DFT results

Formula  Space group  System  Method  Result
Nb₂TiVO₈  Imm2, orthorhombic  -  r2SCAN+rVV10  density of states within about 0.4 eV of the Fermi level 0.335 states/eV per atom; spin polarisation near the Fermi level 69.73 %; largest spin moment on one atom 1.863 μB
B2 PdAl  -  Pt-on-Al substitution (Pt_Al), Pt doping level: 12.5%  sX-LDA  density of states within about 0.4 eV of the Fermi level 0.286 states/eV per atom